DFT results

Co21Ga1.5Cr0.5B6 (space group Fm-3m, no. 225), substitutionally disordered alloy
functional: r2SCAN
mixing energy: -1.4 meV/atom
interaction parameter: -0.108 eV per shared site
net spin moment: 0.88 μB/atom
density: 8.48 g/cm³
volume above Vegard's law: -0.1 %

alpha-titanium silicon carbide, (10-10) slab, terminated by a half layer of TiSi, with TiC beneath
functional: r2SCAN
tensile surface stress averaged over directions: 0.9 N/m

MoO3 (space group Pna21), interstitial H
functional: HSE06
transition level above valence band (+1/0): 3.06 eV
transition level below conduction band (+1/0): 0.02 eV

Ba4Sn3O10 (space group I4/mmm, no. 139), small electron polaron
functional: r2SCAN
remark: no self-trapped carrier was found
trapping energy: 0.00 eV

BaAl2Te4 (space group P4/nbm, no. 125), Va_Al center, Wyck. 2d, x/a = 0.75, y/b = 0.25, z/c = 0.5
functional: r2SCAN+rVV10 with HSE06 band edges
transition level above valence band (+1/0): 0.80 eV
transition level below conduction band (+1/0): 1.45 eV
transition level above valence band (0/-1): 1.11 eV
transition level below conduction band (0/-1): 1.14 eV
transition level above valence band (-2/-3): 1.92 eV
transition level below conduction band (-2/-3): 0.33 eV

Na3Sn2ClF6 (space group R-3c, no. 167), H_i center
functional: r2SCAN with HSE06 band edges
unpaired electrons (charge +1): 0.00
unpaired electrons (charge 0): 1
unpaired electrons (charge -1): 0.00

monoclinic hafnium oxide (space group P21/c, no. 14), Va_Hf-W_Hf
functional: HSE06
remark: W_Hf–v_Hf can rearrange into a lower defect
transition level above valence band (-2/-3): 3.94 eV
transition level below conduction band (-2/-3): 1.75 eV

C6H7BrN2O3Pb (space group P21/c, no. 14), (001) slab, H-terminated, with 2 H (out of H2N), N (out of H2N), C and C beneath, from the bulk band edges
functional: r2SCAN+rVV10
ionization energy: 5.79 eV

Cr0.25Ti0.75B2 (space group P6/mmm), random alloy
functional: r2SCAN
volume: 8.3 Å³/atom

CuPt-ordered InAs0.5P0.5, Va_P center, growth conditions most conducive to defect formation
functional: r2SCAN+rVV10 with HSE06 band edges
formation energy with Fermi level in mid gap: 1.83 eV

Sc2TeSe2 (space group Immm, no. 71), N_Se center, growth conditions most conducive to defect formation
functional: r2SCAN+rVV10 with HSE06 band edges
formation energy with Fermi level in mid gap: 0.94 eV

Ca9In3O2 (space group C2/m, no. 12), Va_Ca[0] center, Ca-rich chemical potentials, position 4i, (x, y, z) = (0.33, 0, 0.32)
functional: r2SCAN
unrelaxed formation energy: 1.87 eV
change of net moment: -0.8 μB

CdBeSe2 (space group Pna21, no. 33), Se_i center, growth conditions most conducive to defect formation
functional: r2SCAN with HSE06 band edges
formation energy with Fermi level in mid gap: 2.18 eV

alpha-alumina, Mg_Al center
functional: r2SCAN with HSE06 band edges
remark: further charges may be stable
transition level above valence band (0/-1): 1.60 eV
transition level below conduction band (0/-1): 6.49 eV
expt.: Al2O3 (sapphire, R-3c): defect level above the valence band 0.7 eV (single crystal, for Mg, 220 to 300 K, acceptor, thermal energy to free trapped hole, compensated crystals after UV excitation, thermal recombination kinetics)

Tb2Ti2O5S2 (space group I4/mmm, no. 139), Al_Ti center
functional: HSE06
remark: 4f levels left out
transition level above valence band (0/-1): 0.00 eV
transition level below conduction band (0/-1): 1.89 eV

chalcopyrite magnesium silicon arsenide, Va_As center, growth conditions most conducive to defect formation
functional: r2SCAN with HSE06 band edges
formation energy with Fermi level at valence band top (charge -3): 8.41 eV

feldspar-type SrGa2Si2O8, Cr_Ga center, Wyckoff position 8f (0.13, 0.07, 0.88)
functional: r2SCAN with HSE06 band edges
unpaired electrons (charge +3): 0.00
unpaired electrons (charge +2): 1
unpaired electrons (charge +1): 2
unpaired electrons (charge 0): 3
unpaired electrons (charge -1): 4
unpaired electrons (charge -2): 3

MgZr2O5 (space group Cmcm, no. 63), (001) slab, terminated by a half layer of MgO, with O beneath
functional: r2SCAN
outer atoms move out from slab middle (Mg): -0.25 Å
outer atoms move out from slab middle (O): -0.13 Å

lead telluride (space group Cmcm, no. 63)
functional: HSE06
calculated layer band gap: 1.67 eV

Si2N2O, Al migration by the interstitial mechanism, orthorhombic, charge +3
functional: RPA+ on HSE06's orbitals
remark: this method missed its lab check
migration barrier (along [0 0 1]): 0.80 eV

alpha-quartz silica (space group P3221, no. 154), Sn_Si-S_O
functional: HSE06
transition level above valence band (+1/0): 1.34 eV
transition level below conduction band (+1/0): 6.44 eV

double perovskite Sr2ScSbO6 (space group P21/c, no. 14), (10-1) slab, O-terminated, with O and O beneath
functional: r2SCAN
surface energy: 1.51 J/m2

HfxPt1−xSe2 (x = 0.762) (space group P-3m1, no. 164), substitutionally disordered alloy
functional: r2SCAN+rVV10
mean nearest neighbour distances (Hf–Se): 2.67 Å
mean nearest neighbour distances (Pt–Se): 2.55 Å

InTaOBr2Cl2 (space group C2, no. 5)
functional: HSE06
calculated layer band gap: 1.94 eV